BiO₆RhSr (P3̄1c, #163) | r²SCAN | net magnetic moment μ 0.00 μ_B/atom
O₈P₂PtSr (C2/m, #12) | r²SCAN (remark: without LO-TO splitting) | top zone-centre optical mode 1208 cm-1
Au₃Cs₅H (I4/mcm, #140) | r²SCAN | theoretical band gap including spin-orbit coupling 0.00 eV
SrGa2Te4 (Cccm) | r2SCAN + SOC (remark: The undoped crystal's own electrons and holes change the coefficient by 10 μV/K or more up to 10¹⁸ per cm³ at 600 K and up to 10¹⁹ at 900 K, and the second set's often at heavier doping and lower temperature too. Those values, of which some even have their sign reversed, hang on the gap, and on giving electrons and holes the same relaxation time. r2SCAN usually makes a gap too narrow. HSE06 gives these bands a gap of 0.85 eV) | undoped conductivity σ along lattice vector a divided by scattering time τ at 300 K 7.4e-05 ×10¹⁸ per Ω m s | undoped conductivity σ along lattice vector a divided by scattering time τ at 600 K 0.031 ×10¹⁸ per Ω m s | undoped conductivity σ along lattice vector a divided by scattering time τ at 900 K 0.30 ×10¹⁸ per Ω m s | undoped electrical conductivity over relaxation time along the b axis at 300 K 4.8e-05 ×10¹⁸ per Ω m s | undoped electrical conductivity over relaxation time along the b axis at 600 K 0.024 ×10¹⁸ per Ω m s | undoped electrical conductivity over relaxation time along the b axis at 900 K 0.24 ×10¹⁸ per Ω m s
FeGeMnTa (F4̄3m, #216) | r²SCAN | frequency of the strongest IR mode 235 cm-1 | intensity of the strongest IR band 4831 km/mol | total infrared intensity 5417 km/mol | max. polar LO freq. 348 cm-1
In2S5 (Cc) | HSE06 | clamped-ion dielectric permittivity ε(∞) 6.15 | refractive index 2.48 | birefringence 0.180 | reflectivity below the band gap 0.181 | α_el 24.9 Å³ per formula unit
Cu₄O₁₇P₄SrTi (P42₁2, #90) | r2SCAN and HSE06 | frequency of the strongest IR mode 1026 cm-1 | intensity of the strongest IR band 5191 km/mol | total infrared intensity 21063 km/mol | max. polar LO freq. 1196 cm-1
PdPtS₂ (Pmmm, #47), calculated at 300 K | r²SCAN | lattice thermal conductivity κ_L of an individual 100 nm crystallite along the a axis 20 W/m·K | κ_L along b in a single 100 nm grain 26 W/m·K | c-axis lattice thermal conductivity of a single 100 nm grain 18 W/m·K
Ba6PtTi5O18 (P3m1) | r²SCAN | one-dimensional rms displacement of Ba atoms at 298 K 0.079 Å | one-dimensional rms displacement of Pt atoms at 298 K 0.053 Å | one-dimensional rms displacement of Ti atoms at 298 K 0.069 Å | one-dimensional rms displacement of O atoms at 298 K 0.082 Å
AsF₆K (R3̄, #148) | r²SCAN | max. polar LO freq. 734 cm-1
Sr2Al(CO3)F5 (P21/c) | r²SCAN | frequency of the strongest IR mode 1426 cm-1 | intensity of the strongest IR band 1381 km/mol | total infrared intensity 5416 km/mol | max. polar LO freq. 1543 cm-1
NaMnSi2O6 (C2/c) | r2SCAN+U | Na a-axis RMS displacement at 298 K 0.124 Å | rms displacement of Na along the b axis at 298 K 0.087 Å | rms displacement of Na along c at 298 K 0.111 Å | Mn a-axis RMS displacement at 298 K 0.060 Å | rms displacement of Mn along the b axis at 298 K 0.059 Å | rms displacement of Mn along c at 298 K 0.066 Å
K₂Pd₃S₄ (Fddd, #70) | r²SCAN | S a-axis RMS displacement at 298 K 0.141 Å | rms displacement of S along the b axis at 298 K 0.149 Å | rms displacement of S along c at 298 K 0.139 Å
InGa7O12 (P-1) | r²SCAN | frequency of the strongest IR mode 566 cm-1 | intensity of the strongest IR band 2537 km/mol | total infrared intensity 12736 km/mol | max. polar LO freq. 786 cm-1
Co₄O₈Zn (C2/m, #12), calculated at 600 K | r2SCAN+U | cubic-to-harmonic force ratio in percent at classical thermal displacements 19 | four-phonon share of heat-carrying phonon scattering in per cent 21 | percentage of κ_lat carried by phonon coherences 16
AuScSi (P6̄m2, #187) | r²SCAN | Sc-projected mean phonon frequency 201 cm-1 | Au-projected mean phonon frequency 98 cm-1 | Si-projected mean phonon frequency 283 cm-1